Task: estimate the r²SCAN+rVV10 result for bare Ta(110) following chlorine adsorption, 3.3 × 10¹⁴ cm⁻² Cl added (0.92 nm² supercell) (remark: from a provisional projection).
Answer: mean Cl-Ta ICOHP (added Cl bonded to 3 Ta) -2.39 eV and mean Cl-Ta bond order ICOBI (added Cl bonded to 3 Ta) 0.32